DFT results

GaP, Mo-for-Ga substitution
functional: r2SCAN with HSE06 band edges
remark: such peaks were too low in GaN
emission peak if radiative (electron capture at charge +1): 1.15 eV

amorphous mixed oxide of indium, gallium and zinc in the atomic proportions 1:3:6, Ga atom (bonded to 5 O; 3.72 Å from the defect) at interstitial H (charge -1; as H on metal; nearest metals Ga at 1.6 Å, Ga at 2.3 Å, Zn at 2.6 Å, Zn at 3.1 Å and Zn at 3.3 Å)
functional: HSE06 on r2SCAN geometries
remark: such values missed their lab check; a learned potential made the glass; usually not the lowest form at this charge
quadrupole coupling C_Q of ⁷¹Ga: 15.4 MHz

interstitial H in amorphous In-Ga-Zn-O with an In:Ga:Zn atomic ratio of 3:2:1, number of atoms: 174, sample index: 7, Fermi level: CBM, reference: ½H2
functional: HISS
remark: a learned potential made the glass; the activation energy is too high, to judge by measurements
lowest formation energy plus long-range migration barrier (charge +1): 0.54 eV

α-quartz SiO2, interstitial Pt atom
functional: r²SCAN
remark: the spin is unsure; a lower state may be missing
unpaired electrons (charge +2): 0.0
unpaired electrons (charge +1): 1
unpaired electrons (charge 0): 0.0
unpaired electrons (charge -2): 0.0
local moment on the Pt atom (charge +1, in its PAW sphere): 0.76 μB

interstitial H in amorphous In-Ga-Zn-O with an In:Ga:Zn atomic ratio of 1:2:1, number of atoms: 171, sample index: 3, Fermi level: CBM, reference: ½H2
functional: HISS
remark: a learned potential made the glass; not checked against measurements
formation energy at the most stable site (charge +1): -0.40 eV
formation energy at the most stable site (charge -1, counting only the hydride at -1): 0.29 eV

freestanding (100)-oriented film of θ-phase Al2O3 (C2/m, 6 cation layers thick), lattice allowed to relax in the film plane, areas evaluated as cut, nothing adsorbed, axes of the 11.8 × 2.9 × 5.6 Å cell
functional: r2SCAN+rVV10
remark: not checked against measurements
effective coordination number in cation layer 1 (counted from the surface, mean of both faces): 4.5
effective coordination number in cation layer 2 (counted from the surface, mean of both faces): 4.9
effective coordination number in cation layer 3 (counted from the surface, mean of both faces): 4.9

SiO2 on the (001) surface of Si0.75Ge0.25 constrained in plane to the silicon lattice, O atom (bonded to 2 Si at 1.65 Å with an angle of 147°; 4.2 Å from the defect's centre; 0.2 Å into the Si0.75Ge0.25 from the interface) at interstitial H (charge -1; 0.2 Å into the amorphous SiO2 from the interface) in a stack
functional: HSE06 ΔSCF
remark: atoms' shifts narrowly missed their lab check; one small model of the interface; the alloy is an ordered stand-in; includes this model's interface dipole
core-level O 1s binding-energy shift (relative to the mean line inside the amorphous SiO2 without the defect): -1.60 eV

gas-phase reaction TaF4(NCO) → TaF4 + NCO
functional: ωB97M(2)//PBE0-D3(BJ)
remark: not checked against measurements
bond dissociation enthalpy at 298 K: 443.2 kJ/mol

t-HfO2 (101) slab in vacuum (P42/nmc, 6 cation layers), indexed on a 3.6 × 3.6 × 5.2 Å cell, bare, doped with 2 N for O and 1 O vacancy per 45 Å² cell, dopants in the second cation layer
functional: one-shot HSE06 on r2SCAN+rVV10 orbitals and geometries
remark: not checked against measurements; the doped film is only metastable
solution energy (taking up NH3 and giving off H2O): 2.093 eV per N

the gas-phase dissociative ionization e⁻ + LaCl2I → LaCl2⁺ + I + 2 e⁻
functional: ωB97M-V//ωB97X-D3(BJ)
remark: not checked against measurements; includes a large, rough spin-orbit shift
thermochemical threshold energy at 0 K: 9.72 eV

Ca5Au4 (P21/c, no. 14), r2SCAN-relaxed structure, c < a < b
functional: r2SCAN + SOC + Boltzmann transport with a constant mean free path
remark: not checked against measurements
transverse orbital magnetoresistance Δρ/ρ (averaged over three axes, with field times mean free path at 100 T nm): 3.7 %
transverse orbital magnetoresistance Δρ/ρ (averaged over three axes, with field times mean free path at 1000 T nm): 79 %
longitudinal orbital magnetoresistance Δρ/ρ (averaged over three axes, with field times mean free path at 100 T nm): 1.8 %
longitudinal orbital magnetoresistance Δρ/ρ (averaged over three axes, with field times mean free path at 1000 T nm): 26 %

Nb2P5 (Pnma, no. 62)
functional: rev-vdW-DF2
volume: 16.0 Å³ per atom

the reaction C2H5* + O* → CH3CH* + OH* on Co(0001)
functional: rev-vdW-DF2
C-H distance in the transition state (breaking bond): 1.47 Å
H-O distance in the transition state (forming bond): 1.26 Å
magnitude of the transition state's imaginary frequency (rigid slab): 1569 cm-1
net Bader charge on the adsorbate in the transition state: -1.11 e
zero-point correction to the forward barrier: -0.12 eV

BPSG with an atomic ratio B:P:Si = 3:2:14 (modeled as Si28B6P4O75), one CO2 molecule, one cell's bottleneck, ring composition 4 Si, 1 B, 2 P, 7 O, center 1.7 Å from the nearest unperturbed host atom, shortest guest–host distance 2.40 Å (C–O)
functional: r2SCAN on r2SCAN+rVV10 geometries
remark: not checked against measurements; the glass is a bond-switching model
barrier to permeation (highest point of the easiest path through the glass, relative to the free gas): 1.72 eV
barrier to diffusion (highest point of the easiest path through the glass, relative to the lowest site): 1.82 eV

the aqueous cleavage of the Si-Si bond of Si(OSiH3)3-SiH3 (a cluster model of silicon under its native oxide) by HF, 3 further explicit waters, etchant at 1 mol/L, associative path
functional: LC-ωPBE-D3(BJ)/SMD//B3LYP-D4
remark: this method missed its lab check
Gibbs energy of the product complex relative to the separated reactants (25 °C): -79.6 kJ/mol

a-InGaZnO4 model prepared by cooling at 3 K/ps, Zn atom (bonded to 4 O at 1.97 to 1.99 Å), non-defective cell, melt-quench realization 1
functional: r²SCAN
remark: such values missed their lab check; a learned potential made the glass
quadrupole coupling C_Q of ⁶⁷Zn: -17.4 MHz
field-gradient asymmetry η: 0.54

cyclo[CH2CH2CH2CH2CH2]_ads → cyclo[CH2CH2CH2CH2CH]_ads + H_ads at the Al/Rh-terminated RhAl(110) surface
functional: RPBE//rev-vdW-DF2
energy of the transition state relative to the gas-phase reactant: 1.31 eV

amorphous mixed oxide of indium, gallium and zinc in the atomic proportions 10:1:1, 12 O atoms (those within 4 Å of the defect) at an O vacancy holding one H (charge -1; as H on metal; the missing O was bonded to 3 In; nearest metals In at 2.1 Å, In at 2.2 Å, In at 2.4 Å, Ga at 2.9 Å and In at 3.5 Å)
functional: r²SCAN
remark: not checked against measurements; a learned potential made the glass; it may ionize in a larger cell; metals trap two of the electrons, and in HSE06 such forms are almost never as stable as charge +1; includes a lasting rearrangement of the glass; without the cell's charged background, about 0.2 eV higher per unit of positive charge
mean initial-state O 1s binding-energy shift (relative to the same atoms without the defect): -0.01 eV

gaseous AlH, name: aluminium monohydride
functional: ωB97M-V without VV10//ωB97X-D3(BJ)
dipole moment: 0.39 D

amorphous mixed oxide of indium, gallium and zinc in the atomic proportions 4:1:1, O atom (bonded to 3 In and 1 Ga; 2.52 Å from the defect) at an O vacancy holding one H (charge -1; as H on metal; the missing O was bonded to 4 In; nearest metals In at 1.8 Å, In at 2.0 Å, In at 2.6 Å, In at 2.8 Å and In at 3.4 Å)
functional: r²SCAN
remark: not checked against measurements; a learned potential made the glass; it may ionize in a larger cell; metals trap two of the electrons, and in HSE06 such forms are almost never as stable as charge +1; without the cell's charged background, about 0.2 eV higher per unit of positive charge; with the core hole its sign may differ
initial-state O 1s binding-energy shift (relative to its element's mean in the defect-free film): 0.32 eV
initial-state O 1s binding-energy shift (relative to the same atom without the defect): 0.15 eV

amorphous In-Ga oxide (In:Ga = 1:2), Ga atom (bonded to 5 O; 3.78 Å from the defect) at an O vacancy holding two H (charge +2; as one H on metal and a hydroxyl; the missing O was bonded to 4 Ga; nearest metals Ga at 1.8 Å, Ga at 2.0 Å, Ga at 2.2 Å, Ga at 2.2 Å and Ga at 3.3 Å)
functional: r²SCAN
remark: such values missed their lab check; a learned potential made the glass
quadrupole coupling C_Q of ⁷¹Ga: -13.2 MHz
field-gradient asymmetry η: 0.71

amorphous Ga2O3, nearest metal to an H on metal at an O vacancy holding one H (charge -1; with two electrons trapped on metals)
functional: LAK ΔSCF on r2SCAN geometries
remark: not checked against measurements; a learned potential made the glass; without the cell's charged background, about 0.2 eV higher per unit of positive charge; some sites include a lasting rearrangement of the glass; most sites are probably less stable than at charge +1
core-level Ga 2p binding-energy shift (relative to its element's mean in the defect-free film, mean over 10 sites where that is Ga): -0.07 eV
core-level Ga 2p binding-energy shift (relative to its element's mean in the defect-free film, lowest of 10 sites where that is Ga): -0.48 eV
core-level Ga 2p binding-energy shift (relative to its element's mean in the defect-free film, highest of 10 sites where that is Ga): 0.39 eV
core-level Ga 2p binding-energy shift (relative to its element's mean in the defect-free film, mean over the 3 sites where it's bonded to 3 O and 1 H): -0.08 eV
core-level Ga 2p binding-energy shift (relative to its element's mean in the defect-free film, mean over the 7 sites where it's bonded to 4 O and 1 H): -0.06 eV

GaN (wurtzite, compensated vacancies, cation sites 4.17% vacant, N sites 4.17% vacant), stress-free Ga46N46 supercell, lowest-barrier unconstrained polarization reversal pathway found in 48 f.u.
functional: HSE06 on r2SCAN+rVV10 geometries
remark: not checked against measurements
switching barrier: 79.3 meV per formula unit

β-Si3N4(0001) functionalized with Si-H (6.0 nm⁻²) and NH (6.0 nm⁻²), reaction Si-H* + SiMe3(NMe2) → Si-SiMe3* + HNMe2 (SiMe3(NMe2) = (dimethylamino)trimethylsilane), 1.50 nm² of surface per supercell
functional: r2SCAN+rVV10
H-N distance at the transition state (a bond that the reaction forms): 1.04 Å
Si-Si distance at the transition state (a bond that the reaction forms): 3.20 Å
Si-H distance at the transition state (a bond that the reaction breaks): 2.52 Å
lower bound on the transition state's imaginary frequency: 45 cm-1